- Sb2SeTe2, two-dimensional (2D) nanosheet: HSE06 computed smallest valence-to-conduction band gap at the same k-point 1.242 eV
- K3SbTe4 (space group R3c), ε_[11-20] = -0.8%, uniaxial: PW91 computed smallest valence-to-conduction band gap at the same k-point 0.357 eV
- SiGe7 (space group Pmm2), [100]–[010] shear strain: +2.25%: HSEsol computed smallest valence-to-conduction band gap at the same k-point 0.592 eV
- W3MoS2Se6 (space group P3m1), ε_[1-100] = -1%, uniaxial: HSE06@PBE computed smallest valence-to-conduction band gap at the same k-point 1.741 eV
- MgCdCl4, sheet: LDA+U computed smallest valence-to-conduction band gap at the same k-point 4.075 eV
- Zr2Fe2AsI (space group R3m): GW (G₀W₀@PBE) computed smallest valence-to-conduction band gap at the same k-point 0.244 eV
- BaSrZr2O6 (space group Cmmm): HSE06@PBE computed smallest valence-to-conduction band gap at the same k-point 5.269 eV
- SiGeP2O (space group P2_1), under biaxial strain of +1.5% in the (010) plane: r2SCAN computed smallest valence-to-conduction band gap at the same k-point 1.855 eV
- ScInN2 (space group P4/mmm), ε_[001] = +2%, uniaxial: GW (G₀W₀@PBE) computed smallest valence-to-conduction band gap at the same k-point 1.409 eV
- Sn2Si3Ge5 (space group I-4m2): LDA (remark: doubtful: the gap is so narrow that the bands may be crossed or inverted) computed smallest valence-to-conduction band gap at the same k-point 0.019 eV
- FeB2 (iron diboride) (space group Pnma): HSE06 computed smallest valence-to-conduction band gap at the same k-point 1.415 eV
- KBeSb (space group P6_3mc): WC computed smallest valence-to-conduction band gap at the same k-point 0.599 eV